| compound | space group | method | ionization potential (IP) [eV] |
|---|---|---|---|
| SiAsN₃(101̄) slab | #4 | r²SCAN | 7.0 |
| ReLa₂O₅(211) slab | #87 | r²SCAN | 4.8 |